{"formula": "regular Al–O bond near the Al2O3/As-terminated In0.5Ga0.5As(001) interface", "case": "1.0 Å into the amorphous Al2O3 from interface 1, the upper As-terminated (001) face of In0.5Ga0.5As against Al2O3, total charge 0, reaction: Al-O + HCl → Al-Cl + H-O", "xc": "HSE06", "remark": "one path at one site in one model; the bonds that change differ from those named; an end point may not be fully relaxed; the path dips below its start; not checked against measurements", "reaction energy (final less initial state) [eV]": -0.52}
{"formula": "O vacancy near the interface of SiO2 on the (0001) and (000-1) faces of 4H-SiC", "case": "1.2 Å into the amorphous SiO2 from interface 2, the C face, (000-1), of 4H-SiC against SiO2, total charge 0, reaction: among the atoms of Si-Si + H2, a step that breaks H-H and forms Si-H and Si-H", "xc": "HISS", "remark": "one path at one site in one model; not checked against measurements", "reaction energy (final less initial state) [eV]": -2.31}
{"formula": "a Ga dangling bond (backed by three N) near the interface of SiO2 on the polar faces of Al0.25Ga0.75N", "case": "0.6 Å into the Al0.25Ga0.75N from interface 1, the metal face, (0001), of Al0.25Ga0.75N against SiO2, total charge 0, reaction: among the atoms of Ga-Cl + H2O, a step that breaks Al-Cl and forms Al-O", "xc": "r²SCAN+rVV10", "remark": "one path at one site in one model; may include a change elsewhere in the stack; the reactants have a lower arrangement; not checked against measurements", "reaction energy (final less initial state) [eV]": -1.48}
{"formula": "normal Ga-O bond in the near-interface region of Al2O3 on GaN(0001)", "case": "0.1 Å into the amorphous Al2O3 from interface 1, the Ga face, (0001), of GaN against Al2O3, total charge 0, reaction: Ga-O + H2O → Ga-OH + H-O", "xc": "HISS", "remark": "one path at one site in one model; an end point may not be fully relaxed; the path dips below its start; not checked against measurements", "reaction energy (final less initial state) [eV]": -0.13}